In<sub>2</sub>AgLiS<sub>4</sub> [I-4, #82] by r2SCAN+rVV10 -> ΔE<sub>f</sub> -0.84 eV per atom
fergusonite NbGdO<sub>4</sub> by r2SCAN+rVV10 -> ΔE<sub>f</sub> -3.47 eV per atom